{"formula": "AgCuF3", "sg": "Pnma", "case": "(100) surface, 11.1 Å film", "xc": "r²SCAN", "remark": "doubtful", "IP [eV]": 6.51}
{"formula": "Sc2Se2Te", "sg": "Immm", "case": "(100) surface, 5.9 Å film", "xc": "HSEsol", "IP [eV]": 5.14}
{"formula": "pyrite-type GeN2", "case": "(001) face, 11.7 Å film", "xc": "revTPSS", "IP [eV]": 4.92}
{"formula": "MgS2", "sg": "Pa-3", "case": "(110) surface, 8.6 Å film", "xc": "PBEsol+D3", "IP [eV]": 5.20}
{"formula": "ordered GaSe0.5S0.5", "case": "neutral S on the Ga site (next to 1 Ga, 2 S and 1 Se) in a sheet, 32-atom cell", "xc": "LDA", "remark": "doubtful", "IP [eV]": 5.88}
{"formula": "MnCO3", "sg": "#13", "case": "(001) face, 11.6 Å film", "xc": "HSE", "remark": "not the ground state", "IP [eV]": 6.81}
{"formula": "Te2As2Se", "sg": "#166", "case": "isolated sheet, 2 layers", "xc": "r²SCAN+D3(BJ)", "IP [eV]": 4.90}
{"formula": "Ca2PbBr6", "case": "neutral Br vacancy (next to 1 Ca and 2 Pb) in a sheet, 27-atom cell", "xc": "r²SCAN", "remark": "doubtful", "IP [eV]": 5.14}
{"formula": "InAlSe3", "case": "neutral Se vacancy (next to 3 Al) in a sheet, 45-atom cell", "xc": "GGA-PBEsol", "remark": "doubtful", "IP [eV]": 6.15}
{"formula": "SrMgBiI", "sg": "R-3m", "case": "sheet, 2 layers", "xc": "HISS", "IP [eV]": 5.51}
{"formula": "ScBiSb2Se6", "case": "neutral Se vacancy (site 6 of 6) in a sheet, 20-atom cell", "xc": "HSEsol", "remark": "doubtful", "IP [eV]": 5.29}
{"formula": "KLiZnTe2", "sg": "#12", "case": "(100) face, 18.0 Å film", "xc": "optB86b-vdW", "IP [eV]": 4.28}
{"formula": "SrLaAuSTe2", "sg": "#63", "case": "(010) face, 21.6 Å film", "xc": "HISS+SOC", "IP [eV]": 4.06}
{"formula": "InGaNAs", "sg": "Pmc21", "case": "(110) surface, 16.4 Å film", "xc": "LDA", "IP [eV]": 5.21}
{"formula": "TiSn2Pt2Se10", "sg": "#12", "case": "isolated sheet, 1 layer", "xc": "rVV10", "IP [eV]": 5.67}
{"formula": "TiVPtSe6", "sg": "Cm", "case": "sheet, 1 layer", "xc": "rVV10", "IP [eV]": 5.29}
{"formula": "Ba3In2O4S2", "sg": "#139", "case": "(101) face, 12.7 Å film", "xc": "optPBE-vdW", "IP [eV]": 4.83}
{"formula": "Ag3PSe4", "sg": "#31", "case": "(100) face, 7.8 Å film", "xc": "rVV10", "IP [eV]": 5.54}
{"formula": "NiSiO3", "sg": "#15", "case": "(001) face, 9.7 Å film", "xc": "GGA-PBEsol", "remark": "doubtful: the cells may differ in a second way, such as a distortion that only some of them made, so their differences needn't come from the stated change", "IP [eV]": 6.06}
{"formula": "Tl2MnSnTe4", "sg": "#121", "case": "(100) face, 4.2 Å film", "xc": "r²SCAN", "remark": "not the ground state", "IP [eV]": 5.15}
{"formula": "AlSCl", "case": "neutral S vacancy in a sheet, 36-atom cell", "xc": "HSEsol", "remark": "doubtful", "IP [eV]": 8.26}
{"formula": "AgAlO2", "sg": "#122", "case": "(110) face, 7.0 Å film", "xc": "LDA", "IP [eV]": 6.13}
{"formula": "MgSbSe2Br", "case": "film, in (110) orientation,, about 11 Å thick (on the ordered crystal's own axes)", "xc": "r²SCAN", "IP [eV]": 6.03}
{"formula": "ScNbCo2Sb2", "sg": "Pmn21", "case": "(110) surface, 11.3 Å film", "xc": "GGA-PBEsol", "IP [eV]": 3.93}